Computed values

Within r²SCAN, LiAu6Sn9 (space group P3m1) is found to have an atomic volume of 23.8 Å³ per atom.
ZrSiTe4 (space group Cmc21) was studied in r2SCAN+rVV10, where its ΔEf equals -0.57 eV atom⁻¹.
Within r2SCAN+U, Na2BaMn(PO4)2 (space group P-3m1) is found to have a ΔEf of -2.71 eV atom⁻¹.
BaZrSnO5 (space group Cm) was studied in r²SCAN, where its ΔEf equals -2.87 eV atom⁻¹.
Within an optimally tuned hybrid (PBE-based), orthorhombic SrPbO3 is found to have an optimally tuned short-range exact-exchange fraction of 18.5 % and a spread Ω of the Wannier function used in the optimal tuning of 1.20 Å².
Within diffusion Monte Carlo on cohesion (with LDA's fixed nodes, against r2SCAN), BeAl2SiN4 (space group I-42m) is found to have a ΔE_coh (DMC − DFT) of -0.01 eV atom⁻¹.
A (11-20) slab of Cs2BaI4 (space group R-3) was studied in r²SCAN, where its ionization energy equals 5.39 eV.
zircon-type ScAsO4 was studied in r²SCAN, where its theoretical density equals 4.41 g/cm^3, its ΔE vs. competing phases equals -117 meV/atom and its cohesive energy of the solid equals 5.51 eV atom⁻¹.